{"compound": "In₂CrF₅", "space_group": "P1̄", "method": "r2SCAN+U", "elastic constant (C44) [GPa]": 7.6, "elastic constant (C55) [GPa]": 9.4, "elastic constant (C66) [GPa]": 14.0, "elastic constant (C14) [GPa]": 0.0, "elastic constant (C15) [GPa]": 0.1, "elastic constant (C16) [GPa]": -1.4}
{"compound": "SrCu4Ga4", "space_group": "I4/m", "method": "r2SCAN meta-GGA", "elastic constant (C16) [GPa]": 12.4}
{"compound": "BiInS2", "space_group": "P21/m", "method": "r2SCAN+rVV10", "elastic constant (C46) [GPa]": 5.1}
{"compound": "C₁₈H₁₈O₆Zn", "space_group": "C2", "method": "r2SCAN+rVV10", "elastic constant (C11) [GPa]": 37.2, "elastic constant (C12) [GPa]": 14.8, "elastic constant (C13) [GPa]": 6.9, "elastic constant (C22) [GPa]": 27.2, "elastic constant (C23) [GPa]": 11.0, "elastic constant (C33) [GPa]": 17.3}
{"compound": "Sr₂Fe(CO₃)F₅", "space_group": "P2₁/c", "method": "r2SCAN+U", "elastic constant (C46) [GPa]": 1.2}
{"compound": "Sr₂MgNiIn₆", "space_group": "P3̄m1", "method": "r2SCAN meta-GGA", "elastic constant (C11) [GPa]": 83.1, "elastic constant (C12) [GPa]": 34.9, "elastic constant (C13) [GPa]": 27.2, "elastic constant (C33) [GPa]": 66.3, "elastic constant (C44) [GPa]": 20.0, "elastic constant (C14) [GPa]": -7.6}
{"compound": "BiRhS₂", "space_group": "R3̄m", "method": "r2SCAN meta-GGA", "elastic constant (C11) [GPa]": 144, "elastic constant (C12) [GPa]": 66.3, "elastic constant (C13) [GPa]": 49.6, "elastic constant (C33) [GPa]": 202, "elastic constant (C44) [GPa]": 7.7, "elastic constant (C14) [GPa]": 0.4}
{"compound": "Mg₂RhAu", "space_group": "Fm3̄m", "method": "r2SCAN meta-GGA", "remark": "elastically unstable", "elastic constant (C11) [GPa]": 63.6, "elastic constant (C12) [GPa]": 138, "elastic constant (C44) [GPa]": 74.7}
{"compound": "Ag₂MgSiS₄", "space_group": "I4̄", "method": "r2SCAN meta-GGA", "elastic constant (C16) [GPa]": 0.5}
{"compound": "Ba3RhO6", "space_group": "C2/m", "method": "r2SCAN meta-GGA", "elastic constant (C44) [GPa]": 33.6, "elastic constant (C55) [GPa]": 45.4, "elastic constant (C66) [GPa]": 3.4, "elastic constant (C15) [GPa]": 11.6, "elastic constant (C25) [GPa]": -13.9, "elastic constant (C35) [GPa]": -16.3}
{"compound": "Tb₆IrBr₁₀", "space_group": "P1̄", "method": "r2SCAN+rVV10", "elastic constant (C11) [GPa]": 50.0, "elastic constant (C12) [GPa]": 10.7, "elastic constant (C13) [GPa]": 9.1, "elastic constant (C22) [GPa]": 48.3, "elastic constant (C23) [GPa]": 15.1, "elastic constant (C33) [GPa]": 42.4}
{"compound": "double perovskite Sr₂TbRuO₆", "method": "r2SCAN meta-GGA", "elastic constant (C11) [GPa]": 231, "elastic constant (C12) [GPa]": 132, "elastic constant (C13) [GPa]": 92.5, "elastic constant (C22) [GPa]": 234, "elastic constant (C23) [GPa]": 80.0, "elastic constant (C33) [GPa]": 281}
{"compound": "Bi₂O₂(SO₃)", "space_group": "P1", "method": "r2SCAN meta-GGA", "elastic constant (C45) [GPa]": -9.4, "elastic constant (C46) [GPa]": -2.7, "elastic constant (C56) [GPa]": -2.4}
{"compound": "Sr₃Cu₄Ga₂", "space_group": "C2/m", "method": "r2SCAN meta-GGA", "elastic constant (C44) [GPa]": 34.6, "elastic constant (C55) [GPa]": 18.6, "elastic constant (C66) [GPa]": 18.1, "elastic constant (C15) [GPa]": -13.1, "elastic constant (C25) [GPa]": 5.9, "elastic constant (C35) [GPa]": 6.1}
{"compound": "Ta₂Ru₃Sn₂", "space_group": "R3m", "method": "r2SCAN meta-GGA", "elastic constant (C11) [GPa]": 359, "elastic constant (C12) [GPa]": 153, "elastic constant (C13) [GPa]": 140, "elastic constant (C33) [GPa]": 349, "elastic constant (C44) [GPa]": 96.0, "elastic constant (C14) [GPa]": 1.4}
{"compound": "KFeF₄", "space_group": "Cmcm", "method": "r2SCAN+U", "elastic constant (C11) [GPa]": 152, "elastic constant (C12) [GPa]": 27.8, "elastic constant (C13) [GPa]": 25.9, "elastic constant (C22) [GPa]": 50.8, "elastic constant (C23) [GPa]": 26.7, "elastic constant (C33) [GPa]": 135}
{"compound": "SrZnOTe", "space_group": "Pnma", "method": "r2SCAN meta-GGA", "elastic constant (C11) [GPa]": 143, "elastic constant (C12) [GPa]": 20.2, "elastic constant (C13) [GPa]": 27.6, "elastic constant (C22) [GPa]": 95.0, "elastic constant (C23) [GPa]": 44.6, "elastic constant (C33) [GPa]": 59.8}
{"compound": "C₈H₁₀Li₄O₁₃", "space_group": "C222₁", "method": "r2SCAN+rVV10", "elastic constant (C11) [GPa]": 83.6, "elastic constant (C12) [GPa]": 37.5, "elastic constant (C13) [GPa]": 21.5, "elastic constant (C22) [GPa]": 67.1, "elastic constant (C23) [GPa]": 19.6, "elastic constant (C33) [GPa]": 34.2}
{"compound": "HgGa₄Sb₄Te", "space_group": "R3m", "method": "r2SCAN+rVV10", "elastic constant (C11) [GPa]": 95.2, "elastic constant (C12) [GPa]": 31.6, "elastic constant (C13) [GPa]": 28.5, "elastic constant (C33) [GPa]": 110, "elastic constant (C44) [GPa]": 25.2, "elastic constant (C14) [GPa]": -8.2}
{"compound": "C20H16Cl2N4O8Pt", "space_group": "P-1", "method": "r2SCAN+rVV10", "elastic constant (C45) [GPa]": 3.0, "elastic constant (C46) [GPa]": 4.1, "elastic constant (C56) [GPa]": 0.9}
{"compound": "PbTe2", "space_group": "Pnnm", "method": "r2SCAN+rVV10", "remark": "elastically unstable", "elastic constant (C44) [GPa]": -2.6, "elastic constant (C55) [GPa]": 2.0, "elastic constant (C66) [GPa]": 9.2}
{"compound": "BaSn₂Bi", "space_group": "Cm", "method": "r2SCAN+rVV10", "elastic constant (C46) [GPa]": 4.7}
{"compound": "Ba₃CrTa₂O₉", "space_group": "C2/m", "method": "r2SCAN+U", "elastic constant (C46) [GPa]": 6.7}
{"compound": "Pd₄CuAl", "space_group": "C2/m", "method": "r2SCAN meta-GGA", "elastic constant (C11) [GPa]": 228, "elastic constant (C12) [GPa]": 155, "elastic constant (C13) [GPa]": 143, "elastic constant (C22) [GPa]": 243, "elastic constant (C23) [GPa]": 122, "elastic constant (C33) [GPa]": 255}